Relaxed structures from a DFT study of these cases:
- MoCl5 adsorbed on a full inhibitor layer of pinacolborane (bound by HBpin → BC6H12O2* + ½ H2; 2.7 per nm²) on bare W(110)
- the reaction MoCl5 → MoCl4* + Cl* at a full inhibitor layer of pinacolborane (bound by HBpin → BC6H12O2* + ½ H2; 2.7 per nm²) on bare W(110)
- the reaction MoCl5 → MoCl5* (between the inhibitors) at a full inhibitor layer of pinacolborane (bound by HBpin → BC6H12O2* + ½ H2; 2.7 per nm²) on bare W(110)
- the reaction [C6H12BO2]* + MoCl5 → Cl* + [C6H12BO2]MoCl4* at a full inhibitor layer of pinacolborane (bound by HBpin → BC6H12O2* + ½ H2; 2.7 per nm²) on bare W(110)
- MoCl5 adsorbed on a full inhibitor layer of pinacolborane (bound by HBpin → BC6H12O2* + ½ H2; 2.7 per nm²), less one molecule per cell, on bare W(110)
- the reaction MoCl5 → MoCl4* + Cl* at a full inhibitor layer of pinacolborane (bound by HBpin → BC6H12O2* + ½ H2; 2.7 per nm²), less one molecule per cell, on bare W(110)

They can include metastable forms and reference structures, such as a clean host or a free molecule. Learned potentials proposed many of the starting structures, and made any amorphous part.

A slab (B3C18Cl5H36MoO6W84, net moment 0.7 μB), relaxed in r2SCAN+rVV10 with the first 42 atoms held:
153
Lattice="12.9382 0 0 -5.9863 11.47 0 0 0 25" pbc="T T F"
W 3.862 0.273 6
W 11.586 0.819 6
W 6.373 1.365 6
W 1.159 1.912 6
W 8.883 2.458 6
W 3.669 3.004 6
W -1.545 3.55 6
W 6.179 4.096 6
W 0.965 4.643 6
W 8.69 5.189 6
W 3.476 5.735 6
W -1.738 6.281 6
W 5.986 6.827 6
W 0.772 7.374 6
W 8.497 7.92 6
W 3.283 8.466 6
W -1.931 9.012 6
W 5.793 9.558 6
W 0.579 10.104 6
W -4.635 10.651 6
W 3.09 11.197 6
W 0 0 8.235
W 7.724 0.546 8.235
W 2.51 1.092 8.235
W 10.235 1.639 8.235
W 5.021 2.185 8.235
W -0.193 2.731 8.235
W 7.531 3.277 8.235
W 2.317 3.823 8.235
W 10.042 4.37 8.235
W 4.828 4.916 8.235
W -0.386 5.462 8.235
W 7.338 6.008 8.235
W 2.124 6.554 8.235
W -3.09 7.101 8.235
W 4.635 7.647 8.235
W -0.579 8.193 8.235
W 7.145 8.739 8.235
W 1.931 9.285 8.235
W -3.283 9.832 8.235
W 4.441 10.378 8.235
W -0.772 10.924 8.235
W 3.682 2.991 10.448
W 3.881 0.246 10.459
W 11.6 0.839 10.491
W 6.387 1.353 10.451
W 1.156 1.902 10.472
W 8.886 2.465 10.463
W -1.564 3.558 10.453
W 6.181 4.094 10.472
W 0.953 4.654 10.458
W 8.68 5.202 10.481
W 3.491 5.747 10.476
W -1.741 6.277 10.474
W 5.985 6.829 10.473
W 0.767 7.373 10.491
W 8.475 7.94 10.466
W 3.28 8.461 10.499
W -1.943 8.99 10.488
W 5.801 9.581 10.5
W 0.58 10.079 10.48
W -4.623 10.675 10.493
W 3.094 11.189 10.467
W 2.307 3.809 12.539
W 7.731 0.538 12.589
W 10.214 1.657 12.613
W 5.049 2.179 12.622
W 7.495 3.263 12.614
W 4.824 4.922 12.632
W -0.366 5.478 12.618
W 7.142 8.781 12.603
W 4.453 10.428 12.625
W -0.746 10.869 12.586
W 2.575 1.073 12.663
W -0.243 2.774 12.672
W 9.998 4.336 12.668
W 7.299 6.008 12.669
W 2.126 6.597 12.713
W -3.151 7.093 12.673
W 4.692 7.665 12.705
W -0.605 8.162 12.727
W 1.939 9.284 12.676
W -3.291 9.851 12.694
W 0.051 0.092 12.825
B 9.128 5.87 14.507
B 2.94 7.941 14.482
B -2.512 8.196 14.502
Cl 2.995 4.754 14.7
Cl 3.97 1.65 14.849
Mo 1.57 2.416 14.784
H 7.173 3.276 14.914
Cl -0.274 4.024 14.866
O 9.959 4.776 14.905
O 4.235 7.531 14.906
H 4.641 10.389 14.895
H -0.987 10.757 15.033
O -1.249 8.064 15.122
H 8.964 2.253 15.231
O -3.284 9.146 15.197
Cl 0.202 0.403 15.29
O 8.033 5.911 15.381
O 2.412 8.798 15.443
H 0.561 9.983 15.484
H 6.247 9.175 15.593
H 3.23 11.231 15.598
H 6.007 4.322 15.722
C -0.432 10.248 15.833
C 4.044 10.541 15.813
H 10.591 2.334 15.932
C 6.95 3.791 15.861
C 9.552 2.647 16.063
C 9.487 4.158 16.164
H 6.591 7.57 16.231
C 8.036 4.754 16.293
C 4.506 8.059 16.257
C -1.181 9.007 16.262
C 3.49 9.236 16.341
C 5.96 8.45 16.357
H 3.325 0.003 16.466
C -2.684 9.303 16.537
H 4.734 11.001 16.523
H 6.807 3.001 16.602
H -0.352 10.963 16.655
H 4.734 6.033 16.898
H 9.184 2.203 16.993
H -3.212 7.26 16.951
H 0.56 8.053 17.016
H -1.522 4.14 17.118
H 3.104 6.65 17.133
C -2.979 10.664 17.113
Cl 1.8 2.703 17.187
C 4.161 6.912 17.192
C 10.442 4.602 17.264
H -2.359 5.68 17.275
H 6.158 8.892 17.338
H -4.049 10.774 17.284
C -3.359 8.244 17.386
C -0.445 8.281 17.368
H 8.508 8.442 17.404
H -0.936 7.345 17.63
C 7.695 5.252 17.689
H 6.682 5.653 17.694
C 2.91 9.465 17.724
H 2.19 10.284 17.686
H 8.375 6.026 18.032
H 2.409 8.582 18.112
H -2.47 10.774 18.074
H 10.065 4.289 18.238
H 4.408 7.161 18.226
H -0.374 8.907 18.26
H 7.726 4.421 18.396
H -2.981 8.251 18.41
H 3.709 9.746 18.414

A slab (B3C18Cl5H36MoO6W84, net moment 0.6 μB), relaxed in r2SCAN+rVV10 with the first 42 atoms held:
153
Lattice="12.9382 0 0 -5.9863 11.47 0 0 0 25" pbc="T T F"
W 3.862 0.273 6
W 11.586 0.819 6
W 6.373 1.365 6
W 1.159 1.912 6
W 8.883 2.458 6
W 3.669 3.004 6
W -1.545 3.55 6
W 6.179 4.096 6
W 0.965 4.643 6
W 8.69 5.189 6
W 3.476 5.735 6
W -1.738 6.281 6
W 5.986 6.827 6
W 0.772 7.374 6
W 8.497 7.92 6
W 3.283 8.466 6
W -1.931 9.012 6
W 5.793 9.558 6
W 0.579 10.104 6
W -4.635 10.651 6
W 3.09 11.197 6
W 0 0 8.235
W 7.724 0.546 8.235
W 2.51 1.092 8.235
W 10.235 1.639 8.235
W 5.021 2.185 8.235
W -0.193 2.731 8.235
W 7.531 3.277 8.235
W 2.317 3.823 8.235
W 10.042 4.37 8.235
W 4.828 4.916 8.235
W -0.386 5.462 8.235
W 7.338 6.008 8.235
W 2.124 6.554 8.235
W -3.09 7.101 8.235
W 4.635 7.647 8.235
W -0.579 8.193 8.235
W 7.145 8.739 8.235
W 1.931 9.285 8.235
W -3.283 9.832 8.235
W 4.441 10.378 8.235
W -0.772 10.924 8.235
W 3.69 2.991 10.445
W 0.545 10.1 10.441
W 3.86 0.261 10.462
W 11.585 0.815 10.491
W 6.382 1.364 10.465
W 1.172 1.928 10.476
W 8.898 2.465 10.48
W -1.544 3.556 10.463
W 6.193 4.107 10.459
W 0.951 4.65 10.48
W 8.698 5.201 10.483
W 3.487 5.746 10.475
W -1.742 6.276 10.486
W 5.984 6.814 10.467
W 0.765 7.372 10.493
W 8.482 7.933 10.459
W 3.279 8.454 10.487
W -1.948 8.992 10.492
W 5.785 9.566 10.475
W -4.622 10.673 10.482
W 3.076 11.19 10.474
W 7.745 0.532 12.622
W 10.208 1.602 12.617
W 5.065 2.166 12.573
W 7.532 3.274 12.598
W 2.419 3.81 12.604
W 7.154 8.758 12.57
W 1.91 9.288 12.64
W -0.744 10.919 12.596
W 6.905 11.444 12.643
W 2.539 1.066 12.719
W -0.157 2.752 12.693
W 10.065 4.343 12.711
W 4.851 4.953 12.673
W -0.366 5.425 12.666
W 7.317 6.006 12.654
W 2.106 6.603 12.712
W -3.154 7.096 12.719
W 4.612 7.601 12.665
W -0.601 8.204 12.72
W -3.293 9.846 12.661
W 4.439 10.386 12.707
B -2.453 8.27 14.532
O 4.515 8.835 14.514
B 3.051 8.926 14.516
B 9.191 5.881 14.595
Cl -0.538 1.538 14.849
Mo 1.454 3.063 14.823
Cl 3.82 4.046 14.841
Cl 0.865 5.676 14.838
O 9.938 4.685 14.888
O -1.117 8.122 15.011
Cl 2.57 0.988 15.147
H 6.941 3.793 15.12
H -0.966 10.873 15.124
H 0.644 10.1 15.281
H 8.619 2.314 15.37
O -3.151 9.137 15.382
H 5.71 6.696 15.461
O 8.254 6.049 15.609
H 7.104 8.685 15.556
H 6.377 10.296 15.749
H 4.139 11.243 15.714
O 2.669 9.008 15.841
C -0.298 10.295 15.786
H 10.284 2.121 15.929
C 4.987 8.64 15.947
C 9.34 2.619 16.129
H 4.036 6.696 16.056
C 6.348 9.264 16.099
C 6.967 4.1 16.172
C 9.547 4.112 16.2
C 5.021 7.15 16.174
C -0.943 8.993 16.209
H 6.094 4.728 16.341
C 8.222 4.889 16.506
H -1.332 3.876 16.738
C -2.414 9.189 16.659
C 3.812 9.329 16.681
C 3.941 10.843 16.713
H -0.093 10.926 16.654
H 6.871 3.21 16.794
H 0.925 8.14 16.81
H -2.804 7.096 16.921
H -2.243 11.349 16.995
H 8.987 2.275 17.105
C -2.214 4.393 17.117
H 2.996 11.264 17.058
Cl 1.379 3.46 17.228
H -1.971 5.451 17.174
H 5.386 6.945 17.182
C -0.086 8.234 17.197
H 6.631 9.246 17.156
H -0.484 7.238 17.383
C -2.671 10.46 17.439
H 4.739 11.17 17.384
C -2.958 8.025 17.459
H -3.746 10.616 17.546
H -4.032 8.158 17.584
C 8.117 5.353 17.95
H 3.274 7.721 18.032
H 10.531 4.021 18.125
H 7.24 5.992 18.061
H -0.046 8.779 18.145
C 3.553 8.773 18.067
H 8.991 5.896 18.291
H -2.49 7.956 18.443
H -2.248 10.34 18.439
H 2.738 9.329 18.531
H 7.98 4.484 18.597
H 4.44 8.886 18.694

A slab (B3C18Cl5H36MoO6W84, net moment 0.6 μB), relaxed in r2SCAN+rVV10 with the first 42 atoms held:
153
Lattice="12.9382 0 0 -5.9863 11.47 0 0 0 25" pbc="T T F"
W 3.862 0.273 6
W 11.586 0.819 6
W 6.373 1.365 6
W 1.159 1.912 6
W 8.883 2.458 6
W 3.669 3.004 6
W -1.545 3.55 6
W 6.179 4.096 6
W 0.965 4.643 6
W 8.69 5.189 6
W 3.476 5.735 6
W -1.738 6.281 6
W 5.986 6.827 6
W 0.772 7.374 6
W 8.497 7.92 6
W 3.283 8.466 6
W -1.931 9.012 6
W 5.793 9.558 6
W 0.579 10.104 6
W -4.635 10.651 6
W 3.09 11.197 6
W 0 0 8.235
W 7.724 0.546 8.235
W 2.51 1.092 8.235
W 10.235 1.639 8.235
W 5.021 2.185 8.235
W -0.193 2.731 8.235
W 7.531 3.277 8.235
W 2.317 3.823 8.235
W 10.042 4.37 8.235
W 4.828 4.916 8.235
W -0.386 5.462 8.235
W 7.338 6.008 8.235
W 2.124 6.554 8.235
W -3.09 7.101 8.235
W 4.635 7.647 8.235
W -0.579 8.193 8.235
W 7.145 8.739 8.235
W 1.931 9.285 8.235
W -3.283 9.832 8.235
W 4.441 10.378 8.235
W -0.772 10.924 8.235
W 3.69 2.991 10.445
W 0.545 10.1 10.441
W 3.86 0.261 10.462
W 11.585 0.815 10.491
W 6.382 1.364 10.465
W 1.172 1.927 10.476
W 8.897 2.465 10.479
W -1.544 3.555 10.464
W 6.193 4.108 10.458
W 0.951 4.649 10.48
W 8.698 5.201 10.483
W 3.487 5.747 10.475
W -1.742 6.275 10.486
W 5.984 6.813 10.468
W 0.765 7.372 10.494
W 8.482 7.933 10.459
W 3.279 8.453 10.487
W -1.948 8.992 10.49
W 5.785 9.565 10.476
W -4.622 10.673 10.482
W 3.076 11.189 10.474
W 7.745 0.533 12.621
W 10.208 1.603 12.618
W 5.068 2.167 12.57
W 7.533 3.276 12.598
W 2.419 3.809 12.605
W 7.153 8.758 12.57
W 1.911 9.288 12.643
W -0.745 10.918 12.595
W 6.907 11.443 12.644
W 2.54 1.066 12.718
W -0.156 2.75 12.693
W 10.065 4.344 12.711
W 4.85 4.953 12.674
W -0.367 5.426 12.665
W 7.317 6.006 12.656
W 2.104 6.603 12.712
W -3.154 7.097 12.717
W 4.611 7.603 12.667
W -0.601 8.205 12.721
W -3.292 9.846 12.661
W 4.439 10.386 12.705
B -2.453 8.272 14.531
O 4.513 8.831 14.52
B 3.052 8.949 14.523
B 9.19 5.886 14.592
Cl -0.536 1.523 14.842
Mo 1.447 3.062 14.824
Cl 3.807 4.059 14.844
Cl 0.858 5.677 14.839
O 9.946 4.697 14.891
O -1.118 8.124 15.009
Cl 2.574 0.992 15.146
H 6.957 3.768 15.109
H -0.966 10.876 15.125
H 0.644 10.102 15.28
H 8.648 2.317 15.355
O -3.151 9.14 15.379
H 5.672 6.679 15.481
O 8.243 6.047 15.598
H 7.098 8.648 15.555
H 4.175 11.257 15.707
O 2.671 9.048 15.847
C -0.298 10.297 15.786
H 6.399 10.271 15.753
H 10.305 2.137 15.942
C 4.982 8.638 15.953
C 9.353 2.627 16.127
H 3.996 6.713 16.071
C 6.354 9.239 16.101
C 6.97 4.088 16.158
C 9.548 4.121 16.2
C 4.988 7.149 16.19
C -0.943 8.995 16.206
H 6.09 4.711 16.309
C 8.215 4.889 16.497
C -2.414 9.191 16.656
C 3.82 9.354 16.684
H -0.091 10.925 16.655
C 3.976 10.864 16.708
H 6.873 3.204 16.788
H -1.333 3.902 16.754
H 0.926 8.146 16.807
H -2.815 7.1 16.911
H -2.244 11.351 16.994
H 8.987 2.28 17.096
C -2.222 4.411 17.128
H 3.039 11.302 17.056
Cl 1.359 3.442 17.23
H -1.989 5.471 17.19
H 5.345 6.943 17.201
C -0.085 8.235 17.194
H 6.64 9.214 17.157
H -0.481 7.237 17.376
C -2.669 10.461 17.439
H 4.781 11.179 17.375
C -2.96 8.027 17.455
H -3.744 10.615 17.549
H -4.033 8.166 17.586
C 8.096 5.356 17.938
H 7.211 5.984 18.042
H 10.516 4.035 18.132
H 3.259 7.768 18.05
H -0.047 8.778 18.143
C 3.555 8.815 18.076
H 8.962 5.911 18.282
H -2.487 7.95 18.435
H -2.242 10.34 18.437
H 2.75 9.389 18.536
H 7.967 4.487 18.587
H 4.445 8.919 18.7

A slab (B3C18Cl5H36MoO6W84), relaxed in r2SCAN+rVV10 with the first 42 atoms held:
153
Lattice="12.9382 0 0 -5.9863 11.47 0 0 0 25" pbc="T T F"
W 3.862 0.273 6
W 11.586 0.819 6
W 6.373 1.365 6
W 1.159 1.912 6
W 8.883 2.458 6
W 3.669 3.004 6
W -1.545 3.55 6
W 6.179 4.096 6
W 0.965 4.643 6
W 8.69 5.189 6
W 3.476 5.735 6
W -1.738 6.281 6
W 5.986 6.827 6
W 0.772 7.374 6
W 8.497 7.92 6
W 3.283 8.466 6
W -1.931 9.012 6
W 5.793 9.558 6
W 0.579 10.104 6
W -4.635 10.651 6
W 3.09 11.197 6
W 0 0 8.235
W 7.724 0.546 8.235
W 2.51 1.092 8.235
W 10.235 1.639 8.235
W 5.021 2.185 8.235
W -0.193 2.731 8.235
W 7.531 3.277 8.235
W 2.317 3.823 8.235
W 10.042 4.37 8.235
W 4.828 4.916 8.235
W -0.386 5.462 8.235
W 7.338 6.008 8.235
W 2.124 6.554 8.235
W -3.09 7.101 8.235
W 4.635 7.647 8.235
W -0.579 8.193 8.235
W 7.145 8.739 8.235
W 1.931 9.285 8.235
W -3.283 9.832 8.235
W 4.441 10.378 8.235
W -0.772 10.924 8.235
W 0.946 4.674 10.445
W 0.559 10.105 10.432
W 3.863 0.268 10.468
W 11.589 0.816 10.486
W 6.392 1.359 10.462
W 1.159 1.935 10.468
W 8.894 2.46 10.485
W 3.685 3.003 10.472
W -1.551 3.564 10.462
W 6.179 4.079 10.488
W 8.686 5.195 10.478
W 3.481 5.748 10.48
W -1.746 6.274 10.479
W 5.98 6.8 10.476
W 0.763 7.381 10.483
W 8.484 7.936 10.453
W 3.29 8.455 10.488
W -1.948 8.998 10.493
W 5.789 9.556 10.478
W -4.629 10.668 10.475
W 3.098 11.181 10.463
W 7.732 0.509 12.628
W 10.265 1.615 12.612
W -0.159 2.741 12.641
W 7.58 3.326 12.624
W 2.303 3.894 12.586
W -0.345 5.421 12.627
W 7.33 5.993 12.639
W 7.169 8.744 12.567
W 1.899 9.327 12.609
W -0.777 10.883 12.582
W 6.943 11.422 12.64
W 2.588 1.123 12.708
W 4.999 2.145 12.713
W 10.07 4.323 12.744
W 2.127 6.649 12.745
W -3.13 7.07 12.692
W 4.629 7.615 12.678
W -0.606 8.204 12.695
W -3.306 9.837 12.702
W 4.484 10.405 12.708
W 4.817 4.897 12.759
B -2.473 8.256 14.472
B 3.039 8.66 14.455
O 4.468 9.031 14.506
Cl 0.743 1.338 14.596
Cl 6.859 1.936 14.552
Mo 3.248 2.975 14.633
B 9.573 6.047 14.723
O 10.278 4.797 14.842
Cl 0.833 6.006 14.759
H -0.857 11.011 14.812
O -1.213 8.261 15.103
O -3.291 9.255 15.06
Cl 4.827 4.673 15.219
H 0.64 10.122 15.287
H 6.557 7.726 15.51
H 3.398 0.3 15.635
H 6.778 10.125 15.613
C -0.333 10.471 15.627
H 10.898 2.294 15.739
H 9.14 2.504 15.66
H 7.5 4.183 15.713
H 5.371 11.189 15.748
O 2.628 8.51 15.767
H 3.065 11.134 15.941
O 8.985 6.284 15.953
C 4.942 9.071 15.95
H 5.077 6.922 16.062
C -1.165 9.318 16.132
C 5.829 10.277 16.132
C 10.039 2.782 16.207
H -0.545 4.089 16.243
C 10.259 4.278 16.225
C 5.708 7.798 16.197
C -2.669 9.714 16.323
H -0.197 11.224 16.406
C -2.91 11.19 16.502
C 7.736 4.431 16.746
C 3.561 9.146 16.677
H -3.972 11.379 16.656
C -1.32 4.6 16.814
C 9.082 5.117 16.829
H -1.114 5.671 16.777
Cl 2.498 3.02 16.894
C 3.088 10.581 16.885
H 6.969 5.116 17.106
H 0.516 8.398 17.061
H 9.956 2.413 17.232
H 6.105 7.794 17.215
H 6.039 10.408 17.198
H 7.695 3.52 17.346
H -3.245 7.885 17.314
C -0.493 8.701 17.344
H 2.077 10.558 17.294
H 3.606 0.094 17.38
C -3.368 8.954 17.433
H -4.436 9.174 17.392
H 3.732 11.109 17.591
H -1.033 7.825 17.697
H -1.257 4.258 17.848
H 3.701 7.313 17.822
C 3.534 8.377 17.985
H -0.434 9.427 18.159
C 9.334 5.566 18.257
H -2.674 6.118 18.372
H -2.985 9.266 18.406
H 2.558 8.503 18.457
H 8.508 6.197 18.59
H 4.295 8.758 18.67
H 9.374 4.692 18.91
